- CdMnSe2 in P3m1, no. 156: DFT-LDA net magnetization 1.25 μB/atom
- CuTiS2 in P-3m1: DFT (PBE) calculated electronic band gap 0.00 eV
- ZrSnS4 in P-4m2, no. 115: AM05 (remark: doubtful: it includes the strain energy of another functional's geometry) ΔE_f -0.81 eV atom⁻¹
- RhCo in P-6m2, no. 187, biaxially strained by +2% in the (0001) plane: MS2 near-Fermi-level density of states (DOS, window half-width ≈ 0.2 eV) 0.886 states/eV per atom, mean Fermi speed 4.035 10⁵ m/s, spin polarisation near the Fermi level -35.70 %, maximum local spin moment 2.088 Bohr magnetons